Calculated properties

Q: What does PBEsol give for a neutral Li interstitial in Ba2HfZrO6 (P4/mmm) (30-atom cell, from the pure elements)?
A: The formation enthalpy is 1.71 eV.

Task: estimate the LDA result for a neutral silicon interstitial in Si (32-atom cell, from the pure elements) (remark: doubtful: it includes the strain energy of another functional's geometry).
Answer: formation enthalpy 3.27 eV

Task: estimate the PBE result for a neutral missing nitrogen atom (next to 3 Ge and 1 Si) in Ge3Si3N8 (R-3m, rhombohedral) (28-atom cell, from the pure elements).
Answer: formation enthalpy 3.30 eV

Task: estimate the PET-OMat-S (machine-learned potential) result for a neutral Si vacancy (site 1 of 2) in SnSi3O8 (Cmmm) (24-atom cell, from the pure elements).
Answer: formation enthalpy 12.73 eV

Q: What does MACE-MPA-0 (machine-learned potential) give for a neutral silicon-on-germanium antisite (site 4 of 7) in SnGe7Si4 (P3m1, trigonal) (48-atom cell, from the pure elements)?
A: The formation enthalpy is 0.07 eV.

Task: estimate the PBE result for a neutral Ni vacancy in IrCoNiAl3 (P4mm) (24-atom cell, from the pure elements) (remark: doubtful: it includes the strain energy of another functional's geometry).
Answer: formation enthalpy 1.11 eV

Q: What does MACE-MPA-0 (machine-learned potential) give for a neutral Te vacancy in CdTe (I-4m2) (under +0.75% of biaxial strain in the (001) plane, 32-atom cell, Te-rich)?
A: The formation enthalpy is 2.48 eV.

Task: estimate the PBE+D3(BJ) result for a neutral gallium-on-indium antisite in GaInSeTe (P-6m2, hexagonal) (32-atom cell, from the pure elements).
Answer: formation enthalpy -0.18 eV

Task: estimate the PET-OMAD-S (machine-learned potential) result for a neutral Al-on-Ca antisite in CaAl2Si2 (P-3m1) (under +1% of biaxial strain in the (0001) plane, 30-atom cell, from the pure elements).
Answer: formation enthalpy 2.57 eV

Task: estimate the PBEsol result for a neutral missing aluminum atom (site 2 of 2) in Al2Se3 (Cc, monoclinic) (30-atom cell, Se-rich).
Answer: formation enthalpy 1.70 eV

Q: What does MACE-MPA-0 (machine-learned potential) give for a neutral missing palladium atom in Ga2PdLi (Fm-3m, cubic) (32-atom cell, from the pure elements)?
A: The formation enthalpy is 2.04 eV.

Task: estimate the PBEsol result for a neutral missing antimony atom in CuMgSb (I-4m2, tetragonal) (under -1.5% of biaxial strain in the (001) plane, 24-atom cell, from the pure elements).
Answer: formation enthalpy 2.55 eV

Q: What does LDA give for a neutral missing hafnium atom (next to 6 Se) in HfSeTe (P3m1, trigonal) (36-atom cell, from the pure elements) (remark: doubtful: it includes the strain energy of another functional's geometry)?
A: The formation enthalpy is 6.61 eV.

Q: What does r2SCAN give for a neutral selenium-on-zirconium antisite (next to 6 Se) in Zr3S2Se4 (P-3m1, trigonal) (36-atom cell, from the pure elements) (remark: doubtful: it includes the strain energy of another functional's geometry)?
A: The formation enthalpy is 5.73 eV.

Q: What does rev-vdW-DF2 give for a neutral molybdenum interstitial in MoTaS2Te2 (P-6m2, hexagonal) (24-atom cell, from the pure elements)?
A: The formation enthalpy is 1.87 eV.

Task: estimate the PBE result for a neutral missing oxygen atom (site 3 of 6) in ZrHf3O8 (Amm2, orthorhombic) (24-atom cell, from the pure elements) (remark: doubtful: it includes the strain energy of another functional's geometry).
Answer: formation enthalpy 5.95 eV

Task: estimate the PBE result for a neutral missing nitrogen atom (site 1 of 6) in Al5ScN6 (Cm, monoclinic) (36-atom cell, from the pure elements) (remark: doubtful: it includes the strain energy of another functional's geometry).
Answer: formation enthalpy 5.27 eV

Q: What does PBEsol+D3 give for a neutral interstitial copper atom in trigonal Se (P3_221, trigonal) (27-atom cell, from the pure elements) (remark: doubtful: it includes the strain energy of another functional's geometry)?
A: The formation enthalpy is 1.25 eV.

Task: estimate the rev-vdW-DF2 result for a neutral missing selenium atom (site 2 of 2) in MoZrSe2Te2 (Pm, monoclinic) (24-atom cell, from the pure elements).
Answer: formation enthalpy 2.69 eV

Q: What does PBE give for a neutral missing oxygen atom (site 1 of 2) in paramelaconite (Cu4O3) (28-atom cell, Cu-rich)?
A: The formation enthalpy is 0.81 eV.

Task: estimate the PET-OMAD-S (machine-learned potential) result for a neutral vanadium-on-niobium antisite in NbVC2 (R-3m, rhombohedral) (28-atom cell, from the pure elements).
Answer: formation enthalpy 0.24 eV

Q: What does PBE give for a neutral missing tantalum atom in TaC (I4/mmm, tetragonal) (under -1.6% of biaxial strain in the (001) plane, 32-atom cell, C-rich)?
A: The formation enthalpy is 2.51 eV.

Q: What does PBE+D3(BJ) give for a neutral missing selenium atom (site 1 of 4) in TiHf3S4Se4 (P3m1, trigonal) (48-atom cell, from the pure elements) (remark: doubtful)?
A: The formation enthalpy is 3.56 eV.

Q: What does LDA give for a neutral missing titanium atom in AlMoTiC (P-6m2, hexagonal) (32-atom cell, from the pure elements)?
A: The formation enthalpy is 4.63 eV.